Calculated properties

K2PbPaS4 (space group P2/m); r²SCAN+rVV10; effective electron mass at 7° to the a direction 3.8 mₑ; electron mass 7° off the ab-plane normal 24 mₑ
K2YbP4O12 (space group I-4); r²SCAN; in-plane (ab) electron effective mass 0.55 mₑ; electron effective mass along c 0.61 mₑ
C28H26Cl6N4Pt (space group P-1); r²SCAN+rVV10; effective electron mass along a direction 23° from [010] 17 mₑ; electron effective mass in a direction tilted 9 degrees from the c axis 32 mₑ
Y2BeO4 (space group Pnma); r²SCAN; effective electron mass in the b direction 0.41 mₑ; electron effective mass along c 0.65 mₑ; me* along a 0.67 mₑ
Cu4PbP10 (space group R3m); r²SCAN; in-plane (ab) electron effective mass 0.26 mₑ; electron effective mass along c 0.23 mₑ
RuIrF6 (space group R-3); r²SCAN; in-plane (ab) electron effective mass 7.4 mₑ; electron effective mass along c 8.7 mₑ
Cs2Sn(PO4)2 (space group P-3); r²SCAN; in-plane (ab) electron effective mass 0.60 mₑ; electron effective mass along c 0.65 mₑ
LaCdPO (space group R-3m); r²SCAN; in-plane (ab) electron effective mass 0.94 mₑ; electron effective mass along c 0.45 mₑ